## tantalum mononitride (space group P-6m2), WC-type, [2-1-10] tension under a constant hydrostatic tensile stress of 2 GPa, other stress components relaxed, stress and strain relative to the hydrostatic state
r²SCAN results
Ta-N bond length (most elongated bond of this type) under a tensile strain of 27.5%: 2.455 Å
Ta-N bond length (most elongated bond of this type) under a tensile strain of 30%: 2.456 Å